First-principles data

IrAsS₄ (C2/m), 600 K
functional: r2SCAN+rVV10
frequency at 50% cumulative lattice thermal conductivity: 69 1/cm
frequency at 90% cumulative lattice thermal conductivity: 158 1/cm

SrCaZnN₂ (I4mm)
functional: r2SCAN meta-GGA
phonon free energy at 50 K: 49 meV atom⁻¹
phonon free energy at 100 K: 46 meV atom⁻¹
phonon free energy at 200 K: 33 meV atom⁻¹
phonon free energy at 298 K: 10 meV atom⁻¹
phonon free energy at 600 K: -99 meV atom⁻¹
phonon free energy at 1000 K: -301 meV atom⁻¹

Sr₃ScIrO₆ (R-3c), positive charge carriers (holes)
functional: HSE06 + spin-orbit coupling
remark: The holes are so heavy that they may hop rather than move in bands, which the calculation assumes
peak thermoelectric power factor per relaxation time at 300 K: 8.9 ×10¹⁰ W/(m K² s)
peak thermoelectric power factor per relaxation time at 600 K: 7.2 ×10¹⁰ W/(m K² s)
peak thermoelectric power factor per relaxation time at 900 K: 5.6 ×10¹⁰ W/(m K² s)

RhSnTe (P2₁/c)
functional: r2SCAN meta-GGA
square root of the a-axis mean-square displacement of Rh at 298 K: 0.067 Å
rms vibrational amplitude of Rh in the b direction at 298 K: 0.064 Å
√⟨u_c²⟩ of Rh at 298 K: 0.067 Å
square root of the a-axis mean-square displacement of Sn at 298 K: 0.077 Å
rms vibrational amplitude of Sn in the b direction at 298 K: 0.075 Å
√⟨u_c²⟩ of Sn at 298 K: 0.075 Å

KAu(IO₃)₄ (P1), 300 K
functional: r2SCAN meta-GGA
phononic part of the thermal conductivity: 0.78 W m⁻¹ K⁻¹
kL (no isotope scattering): 0.79 W m⁻¹ K⁻¹
lattice contribution to the thermal conductivity with 100 nm grains: 0.70 W m⁻¹ K⁻¹
lattice thermal diffusivity: 0.40 mm²/s
volumetric specific heat at constant volume: 1.95 MJ/(m³ K)
heat-capacity-weighted anharmonic linewidth (% of frequency): 4.3

Sr₃Zr₂Nb₂O₁₂ (R-3m)
functional: r2SCAN meta-GGA
energy above the hull (EAH): 65 meV atom⁻¹
cohesive energy (E_coh): 6.68 eV/atom
volumetric mass density: 5.13 g/cm³

As₂Te₅ (C2/m), free carriers (electrons)
functional: r2SCAN + spin-orbit coupling
remark: The undoped crystal's own electrons and holes change the coefficient by 10 μV/K or more up to 10²⁰ per cm³ at 300 K, up to 10²⁰ at 600 K and up to 10²⁰ at 900 K, and the second set's often at heavier doping and lower temperature too. Those values, of which some even have their sign reversed, hang on the overlap, and on giving electrons and holes the same relaxation time. r2SCAN can close a real gap. HSE06 gives these bands no gap
S (900 K, doping 1e+18 cm⁻³): -28 uV/K
S (900 K, doping 1e+19 cm⁻³): -32 uV/K
S (900 K, doping 1e+20 cm⁻³): -70 uV/K
S (900 K, doping 1e+21 cm⁻³): -90 uV/K

MnSnTeO₆ (P321)
functional: r2SCAN+U and HSE06
piezoelectric stress coefficient e33 maximized over crystal orientation: 0.07 C/m2
largest longitudinal piezoelectric charge coefficient: 0.5 pC/N
maximum shear piezoelectric charge constant: 1.7 pC/N
absolute value of the hydrostatic piezoelectric charge coefficient: 0.0 pC/N
longitudinal g_max: 4.7 mV m/N
(k_t²)_max: 0.0 %

Ca₆ZrSe₈ (Fm-3m)
functional: r2SCAN+rVV10
energy above the hull (EAH): 12 meV atom⁻¹
cohesive energy (E_coh): 4.90 eV/atom
volumetric mass density: 3.98 g/cm³

Pt₂VS₆ (P-1), 300 K
functional: r2SCAN+rVV10
frequency at 50% cumulative lattice thermal conductivity: 39 1/cm
frequency at 90% cumulative lattice thermal conductivity: 98 1/cm

Y₆WO₁₂ (R-3)
functional: r2SCAN meta-GGA
phonon free energy at 50 K: 62 meV atom⁻¹
phonon free energy at 100 K: 61 meV atom⁻¹
phonon free energy at 200 K: 52 meV atom⁻¹
phonon free energy at 298 K: 35 meV atom⁻¹
phonon free energy at 600 K: -54 meV atom⁻¹
phonon free energy at 1000 K: -227 meV atom⁻¹

BaGeOF₄ (Pbcm), 300 K
functional: r2SCAN meta-GGA
frequency at 50% cumulative lattice thermal conductivity for 100 nm grains: 62 1/cm
frequency at 90% cumulative lattice thermal conductivity for 100 nm grains: 366 1/cm

PdPtS₂ (Pmmm), 600 K
functional: r2SCAN meta-GGA
median mean free path Λ of thermal energy carriers: 64 nm
median phonon group velocity (heat-carrying modes): 2.7 km s⁻¹
median heat-carrier lifetime: 23 ps

Ti3P-type Nb3Si (P42/n)
functional: DFT (PBEsol)
electron–phonon coupling constant λ: 0.40
partial λ of the lowest three phonon branches relative to λ_tot: 9 %
superconducting transition temperature: 0.31 K
superconducting critical temperature Tc (anisotropic calculation): 0.29 K
McMillan superconducting critical temperature: 0.35 K
Tc^AD: 0.35 K
expt.: superconducting temperature 0.3 K (Ti3P type)

Sb₂O₂(SO₄) (P2₁2₁2)
functional: r2SCAN and r2SCAN+rVV10
index of refraction for a-polarized light: 1.930
refractive index for light polarized along the b axis: 1.954
index of refraction for c-polarized light: 1.811

NbV₂C₂ (R-3m)
functional: r2SCAN meta-GGA
electron–phonon coupling constant λ: 0.39
partial λ of the lowest three phonon branches relative to λ_tot: 33 %
superconducting transition temperature: 0.48 K
superconducting critical temperature Tc (anisotropic calculation): 0.69 K
McMillan superconducting critical temperature: 0.57 K
Tc^AD: 0.58 K

TeS (P1)
functional: r2SCAN and r2SCAN+rVV10
ion-clamped dielectric constant: 11.8
ionic contribution to the dielectric constant: 4.01
refractive index (RI): 3.44
double refraction: 0.792
sub-gap reflectivity R: 0.302
optical polarizability: 10.7 Å³ per formula unit

AlSiCN (P3m1)
functional: r2SCAN meta-GGA
√⟨u_c²⟩ of Al at 298 K: 0.057 Å
rms vibrational amplitude of aluminum in a direction perpendicular to c at 298 K: 0.054 Å
√⟨u_c²⟩ of Si at 298 K: 0.051 Å
rms vibrational amplitude of silicon in a direction perpendicular to c at 298 K: 0.050 Å
√⟨u_c²⟩ of C at 298 K: 0.058 Å
rms vibrational amplitude of carbon in a direction perpendicular to c at 298 K: 0.055 Å

Ag3P11 (Cm), holes
functional: HSE06 + spin-orbit coupling
S (600 K, doping 1e+18 cm⁻³): 474 uV/K
S (600 K, doping 1e+19 cm⁻³): 280 uV/K
S (600 K, doping 1e+20 cm⁻³): 116 uV/K
S (600 K, doping 1e+21 cm⁻³): 50 uV/K

Ag₃In(PO₄)₂ (C2/m), free carriers (electrons)
functional: r2SCAN + spin-orbit coupling
S (600 K, doping 1e+18 cm⁻³): -479 uV/K
S (600 K, doping 1e+19 cm⁻³): -284 uV/K
S (600 K, doping 1e+20 cm⁻³): -114 uV/K

SrMgP₂O₇ (P2₁/c), 300 K
functional: r2SCAN meta-GGA
frequency at 50% cumulative lattice thermal conductivity for 100 nm grains: 66 1/cm
frequency at 90% cumulative lattice thermal conductivity for 100 nm grains: 225 1/cm

AgCuZnGeTe₄ (I-4)
functional: r2SCAN + spin-orbit coupling
remark: The undoped crystal's own electrons and holes change the coefficient by 10 μV/K or more up to 10²⁰ per cm³ at 300 K, up to 10²⁰ at 600 K and up to 10²⁰ at 900 K, and the second set's often at heavier doping and lower temperature too. Those values, of which some even have their sign reversed, hang on the overlap, and on giving electrons and holes the same relaxation time. r2SCAN can close a real gap. HSE06 gives these bands a gap of 0.19 eV
intrinsic carrier concentration at 300 K: 6.3e+19 cm⁻³
intrinsic carrier concentration at 600 K: 8.5e+19 cm⁻³
intrinsic carrier concentration at 900 K: 1.2e+20 cm⁻³

B₂CS (I-42d), free carriers (electrons)
functional: r2SCAN + spin-orbit coupling
S (900 K, doping 1e+18 cm⁻³): -623 uV/K
S (900 K, doping 1e+19 cm⁻³): -426 uV/K
S (900 K, doping 1e+20 cm⁻³): -234 uV/K
S (900 K, doping 1e+21 cm⁻³): -80 uV/K

CuZn₂AlS₄ (I-42m)
functional: r2SCAN meta-GGA
elastic constant C11: 112 GPa
elastic constant C12: 66.8 GPa
elastic constant C13: 68.9 GPa
elastic constant C33: 115 GPa
elastic constant C44: 51.2 GPa
elastic constant C66: 51.1 GPa